Simulation summary

With HSE06, we obtain for interstitial oxygen near the interface of SiO2 with Si0.5Ge0.5(001) pseudomorphically strained to Si (0.8 Å into the Si0.5Ge0.5 from interface 2, bonded to 2 Si at charge 0, bonded to 2 Si at charge -2) (remark: one site in one model; its rebonding leaves an atom further out short of a bond; its depth differs with its charge) a net spin moment (charge state -1) of 1 μB, a length of the O atom's shortest bond, to Si (charge state -1) of 1.649 Å, an intrinsic atomic orbital (IAO) charge of the O atom (charge state -1) of -0.94 e and a largest Hirshfeld spin of one atom, on Ge (charge state -1) of 0.26 μB.

Calculations on a Zn atom (with a share of the trapped electrons; neighbours O at 1.99, 2.03 and 2.13 Å; nearest metal Zn at 2.67 Å; 1.44 Å from the defect) at an O vacancy (charge 0; the missing O was bonded to 4 Zn; nearest metals Zn at 1.4 Å, Zn at 1.6 Å, Zn at 1.7 Å, Zn at 2.3 Å and Zn at 3.1 Å) in amorphous indium zinc oxide with an atomic In:Zn ratio of 1:2 with r2SCAN (remark: a learned potential made the glass) yield a gain of s electrons in the atom's sphere (relative to the same atom without the defect) of 0.05.